{"formula": "gaseous Mo(N2)⁺", "case": "sextet, cation of: (dinitrogen)molybdenum", "xc": "ωB97X-D3(BJ)", "vibrational wavenumber in the harmonic approximation (mode 1 out of 4, lowest first) [cm^-1]": 201, "vibrational wavenumber in the harmonic approximation (mode 2 out of 4, lowest first) [cm^-1]": 204, "vibrational wavenumber in the harmonic approximation (mode 3 out of 4, lowest first) [cm^-1]": 224, "vibrational wavenumber in the harmonic approximation (mode 4 out of 4, lowest first) [cm^-1]": 2475}